First-principles data

According to HSE06, V_{Au} (q = 0) in orthorhombic AuLaSTe (space group Pbcm, #57) (32-atom supercell, referenced to the pure elements) (remark: doubtful: it includes the strain energy of another functional's geometry) has a defect formation energy of 0.9 eV.